Calculated properties

r²SCAN run on CaCu5 [P6/mmm] finished: N(E) within ~0.4 eV of E_F = 0.388 states/eV per atom
rSCAN run on Si2CGe [P3m1], N substituting for C, 11.1% N finished: N(E) within ~0.4 eV of E_F = 0.184 states/eV per atom